First-principles data

TiO$_2$:Ta,N (rutile, 2 Ta_Ti + 2 N_O in 8 f.u.), most stable configuration found, cell and ions fully relaxed, P1 symmetry, ideal rutile axes (a ≤ b)
functional: r²SCAN+rVV10
remark: this method missed its lab check; the cell is polar, so this may be a frozen ferroelectric's response; undoped rutile TiO2 comes out much too soft
a-axis soft-mode frequency: 45 1/cm
soft TO mode frequency for E ∥ b: 52 1/cm
soft TO mode frequency for E ∥ c: 183 1/cm
proportion of the ionic dielectric response along a arising from the soft phonon: 0.12
soft-mode share of the b-axis lattice permittivity: 0.10
soft-mode share of the c-axis lattice permittivity: 0.53

anatase TiO2 with 1 Hf for Ti in 8 formula units, stress-free, space group P-42m, the ideal anatase cell's axes a ≤ b
functional: LDA
remark: the same calculation in r2SCAN+rVV10 missed its lab check
a-axis soft-mode frequency: 110 1/cm
soft TO mode frequency for E ∥ b: 110 1/cm
soft TO mode frequency for E ∥ c: 309 1/cm
proportion of the ionic dielectric response along a arising from the soft phonon: 0.19
soft-mode share of the b-axis lattice permittivity: 0.19
soft-mode share of the c-axis lattice permittivity: 0.39

rutile TiO$_2$ supercell (8 formula units) containing 1 interstitial Li plus 1 Al substituting for Ti, most stable configuration found, cell and ions fully relaxed, P1 symmetry, ideal rutile axes (a ≤ b)
functional: LDA
remark: the same calculation in r2SCAN+rVV10 missed its lab check; the cell is polar, so this may be a frozen ferroelectric's response; undoped rutile TiO2 comes out much too soft
a-axis soft-mode frequency: 109 1/cm
soft TO mode frequency for E ∥ b: 91 1/cm
soft TO mode frequency for E ∥ c: 130 1/cm
proportion of the ionic dielectric response along a arising from the soft phonon: 0.15
soft-mode share of the b-axis lattice permittivity: 0.18
soft-mode share of the c-axis lattice permittivity: 0.13

perovskite SrTiO3 with 1 Zr for Ti in 4 formula units, (001) film clamped to the lattice of SrMoO3, space group P1, pseudocubic axes a ≤ b
functional: GGA-PBEsol
remark: the same calculation in r2SCAN+rVV10 missed its lab check; for one orientation of the dopants; the cell is polar, so this may be a frozen ferroelectric's response; r2SCAN+rVV10 missed a lab check of how strain shifts anatase's soft mode; omits the quantum motion that keeps real SrTiO3 non-polar
a-axis soft-mode frequency: 89 1/cm
soft TO mode frequency for E ∥ b: 94 1/cm
soft TO mode frequency for E ∥ c: 151 1/cm
proportion of the ionic dielectric response along a arising from the soft phonon: 0.11
soft-mode share of the b-axis lattice permittivity: 0.11
soft-mode share of the c-axis lattice permittivity: 0.14

rutile-type TiO$_2$ with 1 Ge substituted for Ti per 8 formula units, (001) thin film, -2% in-plane biaxial strain, C2/m structure, parent rutile axes a ≤ b
functional: LDA
remark: the same calculation in r2SCAN+rVV10 missed its lab check; r2SCAN+rVV10 missed a lab check of how strain shifts anatase's soft mode; undoped rutile TiO2 comes out much too soft
a-axis soft-mode frequency: 42 1/cm
soft TO mode frequency for E ∥ b: 42 1/cm
soft TO mode frequency for E ∥ c: 113 1/cm
proportion of the ionic dielectric response along a arising from the soft phonon: 0.22
soft-mode share of the b-axis lattice permittivity: 0.22
soft-mode share of the c-axis lattice permittivity: 0.29

RP-type layered perovskite Sr$_2$TiO$_4$, (001) film clamped to the lattice of SrMoO3, space group Fmm2, the ideal Ruddlesden-Popper cell's axes a ≤ b
functional: GGA-PBEsol
remark: the same calculation in r2SCAN+rVV10 missed its lab check; functionals disagree on how polar it is; the cell is polar, so this may be a frozen ferroelectric's response; its symmetry isn't settled; r2SCAN+rVV10 missed a lab check of how strain shifts anatase's soft mode
a-axis soft-mode frequency: 49 1/cm
soft TO mode frequency for E ∥ b: 49 1/cm
soft TO mode frequency for E ∥ c: 213 1/cm
proportion of the ionic dielectric response along a arising from the soft phonon: 0.69
soft-mode share of the b-axis lattice permittivity: 0.69
soft-mode share of the c-axis lattice permittivity: 0.32

anatase TiO2 with 1 Lu for Ti and 1 F for O in 8 formula units, lowest arrangement found, stress-free, space group Cmm2, the ideal anatase cell's axes a ≤ b
functional: LDA
remark: the same calculation in r2SCAN+rVV10 missed its lab check
a-axis soft-mode frequency: 250 1/cm
soft TO mode frequency for E ∥ b: 59 1/cm
soft TO mode frequency for E ∥ c: 351 1/cm
proportion of the ionic dielectric response along a arising from the soft phonon: 0.23
soft-mode share of the b-axis lattice permittivity: 0.13
soft-mode share of the c-axis lattice permittivity: 0.14

anatase TiO2 with 2 Lu for Ti and 1 O vacancy in 12 formula units, lowest arrangement found, stress-free, space group P1, the ideal anatase cell's axes a ≤ b
functional: r²SCAN+rVV10
remark: this method missed its lab check
a-axis soft-mode frequency: 104 1/cm
soft TO mode frequency for E ∥ b: 129 1/cm
soft TO mode frequency for E ∥ c: 369 1/cm
proportion of the ionic dielectric response along a arising from the soft phonon: 0.14
soft-mode share of the b-axis lattice permittivity: 0.11
soft-mode share of the c-axis lattice permittivity: 0.21

rutile TiO2 with 4 Ge for Ti in 8 formula units, one quasi-random cell, stress-free, space group Cm, the ideal rutile cell's axes a ≤ b
functional: GGA-PBEsol
remark: the same calculation in r2SCAN+rVV10 missed its lab check; the cell is polar, so this may be a frozen ferroelectric's response; undoped rutile TiO2 comes out much too soft
a-axis soft-mode frequency: 91 1/cm
soft TO mode frequency for E ∥ b: 91 1/cm
soft TO mode frequency for E ∥ c: 164 1/cm
proportion of the ionic dielectric response along a arising from the soft phonon: 0.14
soft-mode share of the b-axis lattice permittivity: 0.14
soft-mode share of the c-axis lattice permittivity: 0.18

rutile-structured TiO$_2$, (110) film at -0.5% biaxial strain, space group Imma, the ideal rutile cell's axes a ≤ b
functional: GGA-PBEsol
remark: the same calculation in r2SCAN+rVV10 missed its lab check; its symmetry isn't settled; r2SCAN+rVV10 missed a lab check of how strain shifts anatase's soft mode; undoped rutile TiO2 comes out much too soft
a-axis soft-mode frequency: 113 1/cm
soft TO mode frequency for E ∥ b: 113 1/cm
soft TO mode frequency for E ∥ c: 79 1/cm
proportion of the ionic dielectric response along a arising from the soft phonon: 0.56
soft-mode share of the b-axis lattice permittivity: 0.56
soft-mode share of the c-axis lattice permittivity: 0.39

rutile-structured TiO$_2$, (001) film, in-plane lattice parameters shifted 25% of the way to those of RuO$_2$, space group P42/mnm, axes a ≤ b as in the ideal rutile cell
functional: r²SCAN+rVV10
remark: this method missed its lab check; r2SCAN+rVV10 missed a lab check of how strain shifts anatase's soft mode; undoped rutile TiO2 comes out much too soft
a-axis soft-mode frequency: 125 1/cm
soft TO mode frequency for E ∥ b: 125 1/cm
soft TO mode frequency for E ∥ c: 119 1/cm
proportion of the ionic dielectric response along a arising from the soft phonon: 0.98
soft-mode share of the b-axis lattice permittivity: 0.98
soft-mode share of the c-axis lattice permittivity: 1

Si-substituted perovskite BaTiO$_3$ (1 Si on Ti sites per 8 formula units), stress-free, space group Cm, pseudocubic axes a ≤ b ≤ c
functional: r²SCAN+rVV10
remark: this method missed its lab check; functionals give different space groups; the cell is polar, so this may be a frozen ferroelectric's response
a-axis soft-mode frequency: 105 1/cm
soft TO mode frequency for E ∥ b: 105 1/cm
soft TO mode frequency for E ∥ c: 177 1/cm
proportion of the ionic dielectric response along a arising from the soft phonon: 0.11
soft-mode share of the b-axis lattice permittivity: 0.11
soft-mode share of the c-axis lattice permittivity: 0.32

RP-type layered perovskite Sr$_2$HfO$_4$, film orientation: (001), biaxial strain: -2%, space group: Pbca, axes: ideal Ruddlesden-Popper cell, a ≤ b
functional: r²SCAN+rVV10
remark: this method missed its lab check; r2SCAN+rVV10 missed a lab check of how strain shifts anatase's soft mode
a-axis soft-mode frequency: 81 1/cm
soft TO mode frequency for E ∥ b: 81 1/cm
soft TO mode frequency for E ∥ c: 177 1/cm
proportion of the ionic dielectric response along a arising from the soft phonon: 0.19
soft-mode share of the b-axis lattice permittivity: 0.19
soft-mode share of the c-axis lattice permittivity: 0.11

a (111) superlattice of rock-salt MgO and BeO, 2 and 1 cation planes in turn, stress-free, space group Pc, pseudocubic axes a ≤ b ≤ c
functional: r²SCAN+rVV10
remark: this method missed its lab check; the rock-salt cell is probably only metastable; the rock-salt cell is far from its ideal form; functionals give different space groups
a-axis soft-mode frequency: 421 1/cm
soft TO mode frequency for E ∥ b: 421 1/cm
soft TO mode frequency for E ∥ c: 323 1/cm
proportion of the ionic dielectric response along a arising from the soft phonon: 0.15
soft-mode share of the b-axis lattice permittivity: 0.15
soft-mode share of the c-axis lattice permittivity: 0.13

KNbO$_3$ perovskite, (001) epilayer with -3% biaxial strain, sp. gr. P4mm, pseudocubic a ≤ b
functional: GGA-PBEsol
remark: the same calculation in r2SCAN+rVV10 missed its lab check; the cell is polar, so this may be a frozen ferroelectric's response; r2SCAN+rVV10 missed a lab check of how strain shifts anatase's soft mode
a-axis soft-mode frequency: 133 1/cm
soft TO mode frequency for E ∥ b: 133 1/cm
soft TO mode frequency for E ∥ c: 180 1/cm
proportion of the ionic dielectric response along a arising from the soft phonon: 0.89
soft-mode share of the b-axis lattice permittivity: 0.89
soft-mode share of the c-axis lattice permittivity: 0.21

a (001) superlattice of perovskite SrTiO3 and BaTiO3, 2 and 2 cation planes in turn, stress-free, space group Cm, pseudocubic axes a ≤ b
functional: LDA
remark: the same calculation in r2SCAN+rVV10 missed its lab check; the cell is polar, so this may be a frozen ferroelectric's response; its symmetry isn't settled; omits the quantum motion that keeps real SrTiO3 non-polar
a-axis soft-mode frequency: 97 1/cm
soft TO mode frequency for E ∥ b: 97 1/cm
soft TO mode frequency for E ∥ c: 102 1/cm
proportion of the ionic dielectric response along a arising from the soft phonon: 0.49
soft-mode share of the b-axis lattice permittivity: 0.49
soft-mode share of the c-axis lattice permittivity: 0.58

W-doped rutile TiO$_2$ (2 W on Ti sites and 1 Ti vacancy per 8 formula units), most stable configuration found, fully relaxed, C2/m symmetry, ideal rutile axes, a ≤ b
functional: GGA-PBEsol
remark: the same calculation in r2SCAN+rVV10 missed its lab check; undoped rutile TiO2 comes out much too soft
a-axis soft-mode frequency: 91 1/cm
soft TO mode frequency for E ∥ b: 91 1/cm
soft TO mode frequency for E ∥ c: 203 1/cm
proportion of the ionic dielectric response along a arising from the soft phonon: 0.33
soft-mode share of the b-axis lattice permittivity: 0.33
soft-mode share of the c-axis lattice permittivity: 0.14

rutile-type TiO$_2$ with 1 Sn substituted for Ti per 8 formula units, P$\bar{1}$ film in (101) orientation, in-plane lattice locked to IrO$_2$, ideal rutile coordinate system
functional: LDA
remark: the same calculation in r2SCAN+rVV10 missed its lab check; for one orientation of the dopants; r2SCAN+rVV10 missed a lab check of how strain shifts anatase's soft mode; undoped rutile TiO2 comes out much too soft
a-axis soft-mode frequency: 45 1/cm
soft TO mode frequency for E ∥ b: 45 1/cm
soft TO mode frequency for E ∥ c: 98 1/cm
proportion of the ionic dielectric response along a arising from the soft phonon: 0.66
soft-mode share of the b-axis lattice permittivity: 0.50
soft-mode share of the c-axis lattice permittivity: 0.44

a (100) superlattice of rutile TiO2 and GeO2, 1 and 3 cation planes in turn, stress-free, space group P2/m, the ideal rutile cell's axes
functional: LDA
remark: the same calculation in r2SCAN+rVV10 missed its lab check; undoped rutile TiO2 comes out much too soft
a-axis soft-mode frequency: 283 1/cm
soft TO mode frequency for E ∥ b: 260 1/cm
soft TO mode frequency for E ∥ c: 112 1/cm
proportion of the ionic dielectric response along a arising from the soft phonon: 0.50
soft-mode share of the b-axis lattice permittivity: 0.27
soft-mode share of the c-axis lattice permittivity: 0.63

(Al, F) co-substituted perovskite SrHfO$_3$ (1 Al on Hf sites and 1 F on O sites per 8 formula units), most stable configuration found, fully relaxed, P1 symmetry, pseudocubic a ≤ b ≤ c
functional: GGA-PBEsol
remark: the same calculation in r2SCAN+rVV10 missed its lab check
a-axis soft-mode frequency: 179 1/cm
soft TO mode frequency for E ∥ b: 201 1/cm
soft TO mode frequency for E ∥ c: 183 1/cm
proportion of the ionic dielectric response along a arising from the soft phonon: 0.08
soft-mode share of the b-axis lattice permittivity: 0.11
soft-mode share of the c-axis lattice permittivity: 0.12

rutile TiO2 with 1 Ga for Ti and 1 Ta for Ti in 8 formula units, lowest arrangement found, stress-free, space group Cm, the ideal rutile cell's axes a ≤ b
functional: LDA
remark: the same calculation in r2SCAN+rVV10 missed its lab check; the cell is polar, so this may be a frozen ferroelectric's response; undoped rutile TiO2 comes out much too soft
a-axis soft-mode frequency: 75 1/cm
soft TO mode frequency for E ∥ b: 75 1/cm
soft TO mode frequency for E ∥ c: 122 1/cm
proportion of the ionic dielectric response along a arising from the soft phonon: 0.15
soft-mode share of the b-axis lattice permittivity: 0.15
soft-mode share of the c-axis lattice permittivity: 0.12

SrZrO$_3$ perovskite, epitaxial (111) film, +2% in-plane biaxial strain, P21/c symmetry, axes a$_{pc}$ ≤ b$_{pc}$ ≤ c$_{pc}$
functional: GGA-PBEsol
remark: the same calculation in r2SCAN+rVV10 missed its lab check; r2SCAN+rVV10 missed a lab check of how strain shifts anatase's soft mode
a-axis soft-mode frequency: 131 1/cm
soft TO mode frequency for E ∥ b: 131 1/cm
soft TO mode frequency for E ∥ c: 107 1/cm
proportion of the ionic dielectric response along a arising from the soft phonon: 0.14
soft-mode share of the b-axis lattice permittivity: 0.14
soft-mode share of the c-axis lattice permittivity: 0.40

rutile-structured TiO$_2$, (111) film strained 50% of the way to the lattice of RhO2, space group Imma, the ideal rutile cell's axes a ≤ b
functional: GGA-PBEsol
remark: the same calculation in r2SCAN+rVV10 missed its lab check; r2SCAN+rVV10 missed a lab check of how strain shifts anatase's soft mode; undoped rutile TiO2 comes out much too soft
a-axis soft-mode frequency: 86 1/cm
soft TO mode frequency for E ∥ b: 86 1/cm
soft TO mode frequency for E ∥ c: 64 1/cm
proportion of the ionic dielectric response along a arising from the soft phonon: 0.27
soft-mode share of the b-axis lattice permittivity: 0.27
soft-mode share of the c-axis lattice permittivity: 0.60

perovskite SrHfO$_3$ with 1 Mg and 2 Nb both substituting for Hf per 8 formula units, most stable configuration found, fully relaxed, P$\bar{1}$ symmetry, pseudocubic a ≤ b ≤ c
functional: LDA
remark: the same calculation in r2SCAN+rVV10 missed its lab check
a-axis soft-mode frequency: 81 1/cm
soft TO mode frequency for E ∥ b: 185 1/cm
soft TO mode frequency for E ∥ c: 161 1/cm
proportion of the ionic dielectric response along a arising from the soft phonon: 0.12
soft-mode share of the b-axis lattice permittivity: 0.16
soft-mode share of the c-axis lattice permittivity: 0.23